DFT results

Al7Cu3Ni4 [Amm2], Zn_Ni (site 3 of 4), 12.5% Zn substitution / GGA-PBEsol / density of states within about 0.4 eV of the Fermi level 0.288 states/eV per atom
Y6PAs5 [C2/m], V_As^{0} (site 3 of 3), cell size N_atoms = 36 / TM / density of states within about 0.4 eV of the Fermi level 0.205 states/eV per atom
Co3Sn7 [Im-3m], Cd substituting for Sn (7-fold site), 1 in 28 / LDA / density of states within about 0.4 eV of the Fermi level 0.470 states/eV per atom
VTe5, sheet / GGA-PBEsol / density of states within about 0.4 eV of the Fermi level 0.442 states/eV per atom / spin polarisation near the Fermi level 42.93 % / largest spin moment on one atom 1.168 μB
Pt2AgS4 [I41/amd], Cl substituting for S, 1 in 16 / HSE06 / density of states within about 0.4 eV of the Fermi level 0.162 states/eV per atom
SnTi2TaSe8 [P3m1] / HSE06+D3(BJ) / density of states within about 0.4 eV of the Fermi level 0.222 states/eV per atom
Al2Cu5Ni [P4/mmm], Ni_Cu^{0} (next to 4 Al, 6 Cu and 2 Ni), cell size N_atoms = 32 / BLYP / density of states within about 0.4 eV of the Fermi level 0.386 states/eV per atom
BaZnGa [Pnma] / r²SCAN / density of states within about 0.4 eV of the Fermi level 0.642 states/eV per atom
Al2ZrSi [I4/mmm], Sn_Al, substitution level 1/18 / GGA-PBEsol / density of states within about 0.4 eV of the Fermi level 0.378 states/eV per atom
Ga12PtY4 [Im-3m], Si_Ga (12-fold site), substitution level 1/24 / HSE06 / density of states within about 0.4 eV of the Fermi level 0.237 states/eV per atom
ScSe [P-6m2] / r²SCAN+SOC / density of states within about 0.4 eV of the Fermi level 1.009 states/eV per atom
Al4Ni2PtCo [I4/mmm], Pt_Ni^{0}, cell size N_atoms = 32 / r²SCAN / density of states within about 0.4 eV of the Fermi level 0.332 states/eV per atom / spin polarisation near the Fermi level -6.21 % / net spin moment of the cell 6.215 μB / largest spin moment on one atom 1.363 μB